| Crystal | Space group | System | Theory | Remark | Surface energy [J/m²] | experiment |
|---|---|---|---|---|---|---|
| hexagonal close-packed Zn(0001) slab | - | slab thickness = 14.8 Å | PBE+D3(BJ) | - | 0.81 | surface energy 0.4 J/m² (single crystal, (0001) face, 298 K, approximate value, cleavage) |
| trigonal HfSiC2(11-20) slab | P3m1, trigonal | slab thickness = 10.1 Å | DFT-PBEsol | - | 1.46 | - |
| Ag4WO4 | I4/mmm | (110) surface, 9.9 Å film | PET-OMat-S+D3(BJ) (machine-learned potential) | - | 0.72 | - |
| monoclinic SrBa2Si6(010) slab | C2/m, monoclinic | slab thickness = 6.0 Å | MACE-MPA-0 (machine-learned potential) | - | 0.57 | - |
| tetragonal CaSrPBr(110) slab | P4/mmm, tetragonal | slab thickness = 6.1 Å | SevenNet-0 (machine-learned potential) | - | 0.30 | - |
| SnSiO4 | I41/amd | (110) surface, 9.3 Å film | revPBE+D3(BJ) | doubtful: it includes the strain energy of another functional's geometry | 1.41 | - |
| orthorhombic Ta2O5(010) slab | Cmmm, orthorhombic | slab thickness = 19.5 Å | vdW-DF-cx | - | 0.93 | - |
| hexagonal InMo3Te3(0001) slab | P6_3/m, hexagonal | slab thickness = 11.4 Å | DFT (LDA) | doubtful: it includes the strain energy of another functional's geometry | 1.02 | - |
| zinc-blende ZnS(110) slab | - | slab thickness = 15.1 Å | DFT-PBEsol | - | 0.53 | - |
| rhombohedral GdKOSe(11-20) slab | R3m, rhombohedral | slab thickness = 5.8 Å | SevenNet-l3i5 (machine-learned potential) | - | 0.42 | - |
| tetragonal ordered Sn0.5Ge0.5O2(100) slab | P-42_1m, tetragonal | slab thickness = 9.2 Å | SevenNet-0+D3(BJ) (machine-learned potential) | - | 1.19 | - |
| rhombohedral ZnSiN2(11-20) slab | R3m, rhombohedral | slab thickness = 7.6 Å | PET-MAD-S 1.6+D3(BJ) (machine-learned potential) | - | 1.52 | - |